DFT results

crystal  symmetry  case  theory  remark  result
Bi₃LuO₆  No. 148  small electron polaron  r2SCAN meta-GGA  -  trapping energy 0.48 eV; level below conduction band 1.93 eV; distortion energy 1.45 eV; hopping barrier 0.32 eV
double perovskite La₂LiO₆Re(001) surface  -  2 O termination above LiRe, from the bulk band edges  r2SCAN meta-GGA  -  electron affinity 5.0 eV
CaInZn₂(101) surface  No. 51  half a plane of Zn termination above Ca  r2SCAN meta-GGA  -  work function 3.2 eV
Ge₃LaTi(0001) surface  No. 194  half a plane of Ti termination above LaGe₃  r2SCAN meta-GGA  -  tensile surface stress averaged over directions 0.5 N/m
Y3IrO6  R-3  O vacancy, site 18f at 0.04 0.21 0.4, in the growth that favours it most  r2SCAN with HSE06 band edges  further charges may be stable  formation energy with Fermi level in mid gap 3.16 eV
AuMn(001) surface  No. 123  half a plane of Au termination above Mn  r2SCAN meta-GGA  -  work function 4.4 eV
tungsten oxytetrafluoride  No. 79  nitrogen substitutional on oxygen  DD-RSH-CAM  further charges may be stable  transition level above valence band (0/-1) 5.33 eV; transition level below conduction band (0/-1) 3.71 eV
LuNb₀.₉Ta₀.₁O₄  No. 15  random mixed crystal  r2SCAN meta-GGA  -  mixing energy 0.1 meV/atom; interaction parameter 0.009 eV per shared site; density 7.95 g/cm³; volume above Vegard's law 0.0 %
orthorhombic Ca2Si  Pnma  Ni on Ca's site, site 4c at 0.15 0.25 0.58  r2SCAN with HSE06 band edges  -  unpaired electrons (charge 0) 2; unpaired electrons (charge -1) 1
Al₂FeMn(001) surface  No. 47  half a plane of Mn termination above Al  r2SCAN meta-GGA  -  tensile surface stress averaged over directions 1.9 N/m
rhombohedral lanthanum aluminate(101̄1) surface  -  half a plane of LaO termination above O, from the bulk band edges  r2SCAN meta-GGA  -  ionization potential 6.1 eV
C₄Hf₈N(011̄2) surface  No. 166  Hf₄C₂ termination above Hf₄C₂N  r2SCAN meta-GGA  -  work function 3.6 eV
As₄CdIn₄S  No. 160  fluorine substitutional on sulfur  HSE06 hybrid DFT  -  transition level above valence band (+1/0) 0.47 eV; transition level below conduction band (+1/0) 0.00 eV
Li₈N₂Se  No. 109  carbon substitutional on nitrogen  r2SCAN with HSE06 band edges  -  transition level above valence band (+3/+2) 0.93 eV; transition level below conduction band (+3/+2) 2.07 eV; transition level above valence band (+2/0) 1.20 eV; transition level below conduction band (+2/0) 1.80 eV; transition level above valence band (0/-1) 2.13 eV; transition level below conduction band (0/-1) 0.87 eV
K3Cd2SbO6  C2/m  N on O's site, site 4i at 0.27 0 0.69  r2SCAN with HSE06 band edges  -  emission width at 300 K (hole capture at charge -1) 0.53 eV
ordered Hf₀.₅Zr₀.₅O₂  No. 65  oxygen-site vacancy, on the 4j site with fractional coordinates 0, 0.19, 0.5  r2SCAN with HSE06 band edges  further charges may be stable  transition level above valence band (+2/+1) 3.46 eV; transition level below conduction band (+2/+1) 1.83 eV; transition level above valence band (+1/0) 4.09 eV; transition level below conduction band (+1/0) 1.20 eV
zinc-blende indium phosphide  No. 216  complex formed by an indium-site vacancy and a zinc substitutional on indium  HSE06 hybrid DFT  Zn_In–v_In can rearrange into a lower defect; v_In can rearrange into a lower defect  binding energy (positive if they attract) (Zn_In(-1) + v_In(-2) → Zn_In–v_In(-3)) -0.36 eV
fergusonite lutetium tantalate  No. 15  chlorine substitutional on oxygen, 8f site at (0.16, 0.29, 0.66)  r2SCAN with HSE06 band edges  further charges may be stable  emission width at 300 K (hole capture at charge 0) 0.66 eV
bulk 2H-tungsten disulfide  -  Liᵢ diffusion, charge state +1  HSE06 hybrid DFT  this method missed its lab check  migration barrier (within the (0 0 1) plane) 0.49 eV
AsI₆MgRb  No. 149  magnesium on the arsenic site  r2SCAN+rVV10 with HSE06 band edges  further charges may be stable  zero phonon line (electron capture at charge 0) 1.97 eV; relaxation energy (electron capture at charge 0) 1.24 eV; mean phonon energy (electron capture at charge 0) 14 meV; lower bound on the Huang Rhys factor (electron capture at charge 0) 86.4; classical barrier to nonradiative capture (electron capture at charge 0) 0.11 eV; emission peak if radiative (electron capture at charge 0) 0.73 eV
Na₂CrO₄·4H₂O(011) surface  No. 14  H termination above half a plane of O, half a plane of O, H, NaH₂ and OH₂, from the bulk band edges  HSE06 hybrid DFT  -  electron affinity 3.3 eV
PdSn4  Ccce  (001) surface, ending in 2 Sn over Pd  r2SCAN meta-GGA  -  tensile surface stress averaged over directions 0.1 N/m
KS₂Sm(101̄4) surface  No. 166  S termination above KSm, from the bulk band edges  r2SCAN+rVV10  4f levels left out  electron affinity 2.6 eV
Cu₂O₂Sr(001) surface  No. 141  half a plane of SrO₂ termination above 2 Cu  r2SCAN meta-GGA  -  outer atoms move out from slab middle (Sr) 0.09 Å; outer atoms move out from slab middle (O) -0.12 Å